Calculations on a-SiC<sub>1.381</sub> (2.608 g/cc) with r2SCAN+rVV10 (remark: a learned potential made the glass; this method failed its lab check; its conductivities tend to be low) yield a 600 K thermal conductivity by the Allen-Feldman (AF) method of 1.43 W/m-K.
Calculations on a-SiC:H (32 at.% Si, 63 at.% C and 5 at.% H, 2.841 g/cc) with r2SCAN+rVV10 (remark: a learned potential made the glass; this method failed its lab check; its conductivities tend to be low) yield a 600 K thermal conductivity by the Allen-Feldman (AF) method of 1.54 W/m-K.
With r2SCAN+rVV10, we obtain for a-Al<sub>14.8</sub>Sn<sub>14.8</sub>In<sub>7.4</sub>O<sub>63</sub> (remark: a learned potential made the glass; this method failed its lab check; its conductivities tend to be low) a 100 K thermal conductivity by the Allen-Feldman (AF) method of 0.409 W/m-K, a 150 K thermal conductivity by the Allen-Feldman (AF) method of 0.576 W/m-K, a 200 K thermal conductivity by the Allen-Feldman (AF) method of 0.699 W/m-K, a 250 K thermal conductivity by the Allen-Feldman (AF) method of 0.788 W/m-K, a 400 K thermal conductivity by the Allen-Feldman (AF) method of 0.933 W/m-K and a 500 K thermal conductivity by the Allen-Feldman (AF) method of 0.978 W/m-K.
Calculations on a-Si<sub>22.2</sub>K<sub>13.3</sub>Na<sub>8.9</sub>O<sub>55.6</sub> with r2SCAN+rVV10 (remark: a learned potential made the glass; this method failed its lab check; its conductivities tend to be low) yield a 100 K thermal conductivity by the Allen-Feldman (AF) method of 0.383 W/m-K, a 150 K thermal conductivity by the Allen-Feldman (AF) method of 0.482 W/m-K, a 200 K thermal conductivity by the Allen-Feldman (AF) method of 0.544 W/m-K, a 250 K thermal conductivity by the Allen-Feldman (AF) method of 0.586 W/m-K, a 400 K thermal conductivity by the Allen-Feldman (AF) method of 0.661 W/m-K and a 500 K thermal conductivity by the Allen-Feldman (AF) method of 0.689 W/m-K.